First-principles data

[N12-SX] tetragonal InTlSeCl6 (I-4), on the lattice of TlInSeBr6: computed min. direct gap = 3.672 eV
[DFT (r2SCAN)] 10H-ZnS (P6_3mc), -0.75% biaxial strain in the (11-20) plane: computed min. direct gap = 2.739 eV [measured: unstrained ZnS (cubic, F-43m): band gap 3.68 eV (298 K)]
[DFT (PBEsol)] K2MgZnSTe2 (Cm), on the lattice of K2ZnCdSTe2: computed min. direct gap = 2.023 eV
[r2SCAN+rVV10+SOC] orthorhombic PbSr3O4 (Amm2), +1.5% biaxial strain in the (100) plane: computed min. direct gap = 1.664 eV
[hybrid DFT (HSE06)] cubic IrCaRbH6 (F-43m): computed min. direct gap = 4.459 eV, VRH shear modulus G = 9.03 GPa, Hill-averaged Young's modulus = 25.07 GPa, elastic constant C11 = 67.15 GPa, elastic constant C12 = 22.62 GPa, elastic constant C44 = 4.41 GPa
[GW (G0W0@r2SCAN)] triclinic Li4KCs3O4 (P1): computed min. direct gap = 3.093 eV
[HISS+SOC] rhombohedral Zn2Hg2CdSe5 (R3m), +3.6% biaxial strain in the (0001) plane, other dimensions held: computed min. direct gap = 0.908 eV, energy relative to the unstrained structure = 26.19 meV per atom, average in-plane stress (tensile positive) = 4.147 GPa
[hybrid DFT (HSE06)] orthorhombic Zn4CdSeTe4 (Imm2): computed min. direct gap = 1.959 eV
[DFT (PBEsol)] tetragonal NbRbK2O4 (I-4): computed min. direct gap = 3.582 eV
[hybrid DFT (HSE06)] CsAcSeTe (R3m): computed min. direct gap = 3.054 eV
[AK13] trigonal GeSi4C5 (P3m1), on the lattice of SnSi4C5: computed min. direct gap = 3.659 eV
[DFT (r2SCAN)] cubic AuBC4N4 (P-43m), on the lattice of CuBC4N4: computed min. direct gap = 4.165 eV